Computed values

Task: estimate the HISS result for a complex of fluorine with a Si dangling bond (back-bonded to 2 Si + 1 O) in the near-interface region of SiO2 on Si(001) (1.3 Å into the Si from interface 1) (remark: one site in one model; shallow levels aren't counted; a lower structure may be missing).
Answer: charge state stable for all Fermi levels in the Si band gap 0.00 e